{"formula": "C interstitial at the asymmetric Σ33 (-2 -13 5)/(-3 -3 2) grain boundary in bcc Mo (misorientation angle 33.6°)", "case": "stability rank 32 (of 76 sites, from the most stable down) by ML interatomic potential, 0.72 solute atoms per nm² of area", "xc": "PBEsol + Landauer transport", "remark": "the same calculation in r2SCAN missed its lab check on pure metals' clean boundaries", "Δγ_GB (specific resistance change from the clean GB) [fΩ m²]": 0.034, "resistance-area product [fΩ m²]": 0.847, "average electron reflection coefficient, incident from the (-2 -13 5) grain [%]": 51.9, "average electron reflection coefficient, incident from the (-3 -3 2) grain [%]": 51.1, "G/A (Landauer) [×10¹⁵ S/m²]": 0.6084}
{"formula": "monoclinic HfO2", "sg": "No. 14", "case": "technetium-for-hafnium substitution, spin magnetic moments of 2 and 3 μB in charge states +1 and 0, respectively", "xc": "HISS", "remark": "such values missed their lab check", "reorganisation energy λ for q = +1, starting at the q = 0 equilibrium geometry [eV]": 1.44, "HR factor, q = +1, starting at the q = 0 geometry": 35, "ħΩ (charge +1, +1/0 configuration coordinate) [meV]": 37, "reorganisation energy λ for q = 0, starting at the q = +1 equilibrium geometry [eV]": 1.71, "HR factor, q = 0, starting at the q = +1 geometry": 54, "ħΩ (charge 0, +1/0 configuration coordinate) [meV]": 28}
{"formula": "diamond cubic Si", "case": "substitutional carbon next to substitutional indium, charge -1, atom: C with 3 Si at 1.95 Å and 1 In at 2.31 Å, part of the defect", "xc": "r²SCAN ΔSCF", "remark": "such values missed their lab check; one k-point can split like atoms by about 0.3 eV", "C 1s core-level binding energy shift relative to substitutional C on the Si site in charge state 0 [eV]": -1.02, "initial-state contribution to the C 1s core-level shift relative to substitutional C on the Si site in charge state 0 [eV]": -0.99, "final-state relaxation contribution to the C 1s BE shift (reference: C on the Si sublattice at charge 0) [eV]": -0.03}
{"formula": "an isolated pair of neutral Ca and Cs atoms", "case": "lowest electronic state found, relative to the separate atoms", "xc": "scalar-relativistic Hartree-Fock", "remark": "not checked against measurements", "two-body interaction energy at 0.6 Å separation [eV]": 1070.2, "two-body interaction energy at 0.7 Å separation [eV]": 650.7, "two-body interaction energy at 0.8 Å separation [eV]": 425.5, "two-body interaction energy at 0.9 Å separation [eV]": 292.5, "two-body interaction energy at 1 Å separation [eV]": 204.8, "two-body interaction energy at 1.1 Å separation [eV]": 143.0}